{"compound": "originally adsorbate-free amorphous InGaZnO4 following oxygen-to-bromine exchange (1.7 O removed per nm², 2 Br added per O removed)", "system": "removal of one surface atom as GaBr3(g), 1.16 nm^2 surface supercell", "method": "RPBE//r2SCAN+rVV10", "remark": "not checked against measurements; an upper bound; one patch of a glass that a learned potential made", "minimum removal energy over the sites sampled, any ligands coming from the surface [eV]": 3.68}
{"compound": "vacuum-separated HfO2 (001) slab containing 4 cation planes and constructed from the tetragonal structure (space group P42/nmc)", "system": "indexed with a = 3.6 Å, b = 3.6 Å, c = 5.2 Å, 2 × (O → 2 F) per 25 Å² surface cell on each side", "method": "HSE06 on r2SCAN+rVV10 geometries", "remark": "not checked against measurements; the film left that phase as it relaxed, and what it became depends on the search; the k-mesh can miss a band edge", "energy from the valence band maximum to the vacuum level (average of both surfaces) [eV]": 9.46, "EA (average of both surfaces) [eV]": 2.98, "theoretical energy band gap (counting any surface states) [eV]": 6.5}
{"compound": "intermediate in the aqueous cleavage of the Si-Si bond of Si(SiH3)2(OH)-SiH3 (a cluster model of silicon) by F⁻", "system": "4 further explicit waters, etchant at 1 mol/L, associative path; at this point: adduct", "method": "B3LYP-D4/C-PCM", "Si–Si_LG distance (LG: leaving group) [Å]": 2.339, "internuclear separation R(Si–F) of the new bond [Å]": 2.318, "bond angle between the newly attached and departing groups [degrees]": 76}
{"compound": "4-layer WSe2 with AbA BcB CaC AbA stacking", "system": "sites labeled bottom to top, uppercase for anions, carriers induced equally by top and bottom gates, Fermi-Dirac occupations at 300 K, frozen geometry, potential in the vacuum above minus that below, each extrapolated to midway between the highest and lowest atoms", "method": "LDA", "remark": "the same calculation in r2SCAN+rVV10 missed its lab check", "ΔV at ne = 3×10¹³ cm⁻² [mV]": -60.8}